Computed values

- InMg2LiSb4 in Pc: r2SCANh computed band gap 1.06 eV
- AgGe2Br5 in C2/m: DD-RSH-CAM with spin-orbit coupling computed band gap 3.01 eV
- SrLaMoTcO6 in P21: r2SCAN+U computed band gap 0.78 eV
- bismuth copper oxyselenide in P4/nmm: r2SCAN+rVV10 computed band gap 0.59 eV; vs experimental value: band gap = 0.82 eV (ZrSiCuAs type)
- Ir2B in P21/m: r2SCAN computed band gap 0.00 eV
- TiGa2O5 in Cmcm: HSE06 computed band gap 4.68 eV
- BiBa3N in P63/mmc: HSE06 computed band gap 1.45 eV
- In4LaCsI8 in I-4: DD-RSH-CAM with spin-orbit coupling computed band gap 3.26 eV